Computed values

Calculations on Al5Nb [#167] with PET-OMat-S (machine-learned potential) yield a G_Hill of 70.97 GPa, an E_Hill of 173.8 GPa, an elastic tensor component C11 of 171.5 GPa, an elastic tensor component C12 of 44.43 GPa, an elastic tensor component C13 of 77.47 GPa and an elastic tensor component C33 of 223.1 GPa.

With PBE+D3, we obtain for Ag2S [Pn-3m] a G_Hill of 0.79 GPa, an E_Hill of 2.35 GPa, an elastic tensor component C11 of 52.81 GPa, an elastic tensor component C12 of 51.93 GPa and an elastic tensor component C44 of 1.17 GPa.